1. hexagonal TaS2(0001) on tetragonal Cu2CdSnS4(001): r2SCAN+rVV10 with HSE06 band edges (remark: this method failed a lab check: a barrier's change between two metals on one substrate) n-type Schottky barrier 0.591 eV, p-type Schottky barrier 0.479 eV